First-principles data

| Crystal | Functional | Result |
|---|---|---|
| Rh_Co defect 2.1 Å beneath the Al/Co-terminated (110) surface of CoAl | rev-vdW-DF2 | height of Rh above the clean surface's top atoms -2.12 Å; displacement of Rh from the lattice site 0.03 Å; distance from Rh to the nearest Al 2.49 Å; distance from Rh to the nearest Co 2.80 Å; Bader charge of Rh -2.25 e; largest displacement of a host atom 0.09 Å |
| Rh_Ti defect 1.1 Å beneath the Si/Ti-terminated (0001) surface of Ti5Si3 | rev-vdW-DF2 | height of Rh above the clean surface's top atoms -1.26 Å; displacement of Rh from the lattice site 0.13 Å; distance from Rh to the nearest Si 2.46 Å; distance from Rh to the nearest Ti 2.57 Å; Bader charge of Rh -1.01 e; largest displacement of a host atom 0.21 Å |